At the HSE06 level, an osmium atom occupying a hafnium lattice site (OsHf) in monoclinic hafnium(IV) oxide [No. 14] (in its lowest form at each charge) (remark: the supercell may bias an open shell's anisotropy; not checked against measurements) shows a change in formation energy at a hydrostatic volume change of -1.5% (charge -1, Fermi level at the valence band top) of 24 meV, a change in formation energy at a hydrostatic volume change of +1.5% (charge -1, Fermi level at the valence band top) of 0 meV, a change in formation energy at -2% biaxial strain in the (001) plane (charge -1, Fermi level at the valence band top) of -19 meV, a change in formation energy at +2% biaxial strain in the (001) plane (charge -1, Fermi level at the valence band top) of 19 meV, a change in formation energy at -1% strain under uniaxial stress along [100] (charge -1, Fermi level at the valence band top) of 49 meV and a change in formation energy at +1% strain under uniaxial stress along [100] (charge -1, Fermi level at the valence band top) of -48 meV. At the HSE06 level, a copper interstitial defect (Cu_i) in diamond cubic elemental silicon (in its lowest form at each charge) shows a change in formation energy at a hydrostatic volume change of -1.5% (charge +1, Fermi level at the valence band top) of 60 meV, a change in formation energy at a hydrostatic volume change of +1.5% (charge +1, Fermi level at the valence band top) of -56 meV, a change in formation energy at -2% biaxial strain in the (001) plane (charge +1, Fermi level at the valence band top) of 193 meV, a change in formation energy at +2% biaxial strain in the (001) plane (charge +1, Fermi level at the valence band top) of 71 meV, a change in formation energy at -1% strain under uniaxial stress along [110] (charge +1, Fermi level at the valence band top) of 96 meV and a change in formation energy at +1% strain under uniaxial stress along [110] (charge +1, Fermi level at the valence band top) of 16 meV. At the HSE06 level, a hafnium atom occupying a silicon lattice site (HfSi) in 4H-carborundum (in its lowest form at each charge) (remark: not checked against measurements) shows a change in formation energy at a hydrostatic volume change of -1.5% (charge 0) of 224 meV, a change in formation energy at a hydrostatic volume change of +1.5% (charge 0) of -218 meV, a change in formation energy at -2% biaxial strain in the (001) plane (charge 0) of 611 meV, a change in formation energy at +2% biaxial strain in the (001) plane (charge 0) of -629 meV, a change in formation energy at -1% strain under uniaxial stress along [100] (charge 0) of 119 meV and a change in formation energy at +1% strain under uniaxial stress along [100] (charge 0) of -127 meV. According to HSE06, a magnesium atom occupying a gallium lattice site paired with a hydrogen interstitial defect (Mg_Ga–H_i) in beta-gallium sesquioxide (in its lowest form at each charge) (remark: the supercell may bias an open shell's anisotropy; not checked against measurements) has a change in formation energy at a hydrostatic volume change of -1.5% (charge +1, Fermi level at the valence band top) of 94 meV, a change in formation energy at a hydrostatic volume change of +1.5% (charge +1, Fermi level at the valence band top) of -98 meV, a change in formation energy at -2% biaxial strain in the (001) plane (charge +1, Fermi level at the valence band top) of 212 meV, a change in formation energy at +2% biaxial strain in the (001) plane (charge +1, Fermi level at the valence band top) of -104 meV, a change in formation energy at -1% strain under uniaxial stress along [100] (charge +1, Fermi level at the valence band top) of 40 meV and a change in formation energy at +1% strain under uniaxial stress along [100] (charge +1, Fermi level at the valence band top) of -36 meV. At the HSE06 level, a tungsten atom occupying an indium lattice site paired with the gallium vacancy (WIn–VGa) in InGaZnO4 (indium gallium zinc oxide) [No. 10] (with its cations ordered, in its lowest form at each charge) (remark: the supercell may bias an open shell's anisotropy; not checked against measurements) shows a change in formation energy at a hydrostatic volume change of -1.5% (charge +2, Fermi level at the valence band top) of 86 meV, a change in formation energy at -2% biaxial strain in the (001) plane (charge +2, Fermi level at the valence band top) of -300 meV, a change in formation energy at +2% biaxial strain in the (001) plane (charge +2, Fermi level at the valence band top) of 159 meV, a change in formation energy at -1% strain under uniaxial stress along [100] (charge +2, Fermi level at the valence band top) of -37 meV and a change in formation energy at +1% strain under uniaxial stress along [100] (charge +2, Fermi level at the valence band top) of 29 meV.